{"compound": "In2SeS", "system": "sheet", "method": "HSE06@PBE", "computed energy gap [eV]": 2.5}